GFN1-xTB (tight binding) predicts that GaAl$_{2}$P$_{3}$ [I$\bar{4}$m2] has a C$_{44}$ of 47.47 GPa.

MACE-MPA-0 (machine-learned potential) gives Cd$_{2}$Zn$_{2}$S$_{3}$Te [P3m1] a C$_{44}$ of 12.55 GPa, a VRH Poisson's ratio of 0.347, a v$_{L}$ (polycrystal) of 3.770 km s⁻¹, a polycrystalline transverse sound velocity of 1.823 km s⁻¹ and a Debye temperature derived from elastic moduli of 207.8 K.

PET-OMat-S (machine-learned potential) gives ZrCoSi$_{2}$ [P4/mmm] a C$_{44}$ of 65.92 GPa, a VRH Poisson's ratio of 0.322, a v$_{L}$ (polycrystal) of 5.836 km s⁻¹, a polycrystalline transverse sound velocity of 2.992 km s⁻¹ and a Debye temperature derived from elastic moduli of 411.1 K.

rigid-ion Morse (force field) predicts that CaSrZr$_{2}$O$_{6}$ [P4/mmm] has a C$_{44}$ of 65.51 GPa, a VRH Poisson's ratio of 0.272, a v$_{L}$ (polycrystal) of 8.148 km s⁻¹, a polycrystalline transverse sound velocity of 4.558 km s⁻¹ and a Debye temperature derived from elastic moduli of 623.8 K.